Computed values

compound; case; method; remark; d(Zr–O) between the attacked and leaving atoms [Å]; interatomic distance from the attacked Zr center to the Br of the reacting molecule [Å]; internuclear distance r from the transferred H to the Br of the attacking molecule [Å]; interatomic distance between the departing O and the migrating H [Å]
Zr₂Al₂O₇ (amorphous); reaction Zr-O + HBr → Zr-Br + H-O of one molecule with one Zr-O bond, at one 2.17 Å bond picked for a low transition state and for a low product, with the attacked Zr bonded to 7 O, and the leaving O to 1 Al and 2 Zr at angles of 99° and 138° to the bond, in the product; r²SCAN+rVV10; "a learned potential made the glass; other bonds change too; the molecule falls apart with no barrier; the attacked bond doesn't fully break"; 2.32; 2.80; 2.97; 0.98